First-principles data

When the (10$\bar{1}$0) surface plane of niccolite (NiAs) (9.5 Å thin film) is calculated with r2SCAN+rVV10, the work function is 5.1 eV.

When the neutral Te$_{Se}$ defect in a sheet of HfSeTe (supercell size: 36 atoms) is calculated with RPBE, the work function is 4.6 eV.

When the (10$\bar{1}$0) surface plane of NiAs-type TiS (5.5 Å thin film) is calculated with GGA-PBE, the work function is 3.9 eV.

We ran GGA-PBEsol on the (11$\bar{2}$0) surface plane of Mg$_{2}$Sn$_{2}$As$_{3}$ (R3m, No. 160) (10.1 Å thin film) and found that its work function is 4.2 eV.

When a (100) thin film of AgIn (slab thickness of about 7 Å, surface indexed in the ordered cell) is calculated with r²SCAN, the work function is 4.2 eV.

We ran GGA-PBEsol on the (110) surface of ScHfRu2 (P4/mmm) (4.6 Å film) and found that its work function is 4.3 eV.

When the (11$\bar{2}$0) surface plane of NiAs-type CrSb (8.0 Å thin film) is calculated with GGA-PBE, the work function is 4.6 eV.

When a (11$\bar{2}$0) thin film of Ti (thickness ~7 Å, Ni replacing the outermost Ti atoms) is calculated with GGA-PBE, the work function is 4.5 eV.

In experiments on the (110) surface of Fe (Im-3m), the work function is 5.05 eV (bcc, single crystal, (110) face). We ran BLYP on the (110) surface plane of bcc Fe (4.0 Å thin film) and found that its work function is 4.1 eV.

In the lab, YSi2 (phase not stated) shows a work function of 3.2 eV (thermionic emission). When the (11$\bar{2}$0) surface plane of YSi$_{2}$ (P6/mmm, No. 191) (10.2 Å thin film) is calculated with GGA-PBE, the work function is 3.8 eV.

When the (100) surface plane of RuCoNi (P2$_{1}$/m, No. 11) (8.7 Å thin film) is calculated with GGA-PBEsol, the work function is 4.8 eV.

When a neutral Te vacancy (site 4 of 4) in a sheet of SnGeBi4Se4Te4 (28-atom cell) is calculated with r²SCAN (remark: doubtful), the work function is 5.1 eV.